{"compound": "In3TaTe4", "space_group": "I-43m", "method": "r2SCAN", "theoretical Kane energy at the minimum direct band gap [eV]": 0.00}
{"compound": "LiB3", "space_group": "I-4m2, tetragonal", "method": "r2SCAN", "theoretical Kane energy at the minimum direct band gap [eV]": 0.12, "theoretical blueshift of the optical absorption onset from the electronic band gap [eV]": 0.15}